We ran DFT (r2SCAN) on the (0001) face of rhombohedral BaCu2Ga in R-3m, No. 166 (Ba termination above Cu) and found that its work function is 2.7 eV.
We ran DFT (r2SCAN) on the (10-11) face of rhombohedral YRh4Ga2Al in R-3m, No. 166 (Ga termination above Rh) and found that its work function is 3.6 eV.
When the (111) face of cubic GdTe in Fm-3m, No. 225 (Te termination above Gd) is calculated with r2SCAN+rVV10, the work function is 5.0 eV.
We ran DFT (r2SCAN) on the (001) surface of Gd5In3O in I4/mcm (ending in half a plane of Gd over InO) and found that its work function is 2.5 eV.
When the (110) face of tetragonal PrOs4B4 in P4_2/n, No. 86 (Pr termination above B) is calculated with DFT (r2SCAN), the work function is 2.2 eV.
We ran DFT (r2SCAN) on the (001) surface of SrPt2Ge2 in P4/nmm (ending in half a plane of Sr over Ge) and found that its work function is 1.7 eV.
We ran DFT (r2SCAN) on the (001) surface of U2Mo3Si4 in P21/c (ending in half a plane of Mo over 2 Si, U, Mo, U, 2 Si, 2 Mo and 2 Si) and found that its work function is 4.0 eV.
We ran DFT (r2SCAN) on the (101) surface of Ta6MoPt in I4/mmm (ending in half a plane of Pt over Ta) and found that its work function is 4.3 eV.
We ran DFT (r2SCAN) on the (110) surface of A15 V3Sb in Pm-3n (ending in half a plane of Sb over V) and found that its work function is 4.4 eV.
We ran DFT (r2SCAN) on the (0001) face of rhombohedral LaY2Cu2Al7 in R-3m, No. 166 (3 Al termination above Y) and found that its work function is 4.4 eV.
When the (10-1) face of monoclinic Cu2ZnGeTe3S in Cm, No. 8 (Ge termination above Te2S) is calculated with r2SCAN+rVV10, the work function is 4.6 eV.
When the (0001) face of hexagonal TaRu3 in P-6m2, No. 187 (Ta termination above Ru) is calculated with DFT (r2SCAN), the work function is 5.3 eV.
We ran DFT (r2SCAN) on the (10-11) face of hexagonal MnNb3Se6 in P6_322, No. 182 (Se termination above Nb and Se) and found that its work function is 4.6 eV.
When the (100) surface of BaTi2As2O in P4/mmm (ending in TiAs2 over BaTiO) is calculated with DFT (r2SCAN), the work function is 4.6 eV.
We ran DFT (r2SCAN) on the (112) face of tetragonal Ta2Ge in I4/mcm, No. 140 (Ta termination above Ta2Ge2) and found that its work function is 4.2 eV.
When the (100) face of L12 Ni3Pt in Pm-3m, No. 221 (NiPt termination above 2 Ni) is calculated with DFT (r2SCAN), the work function is 5.3 eV.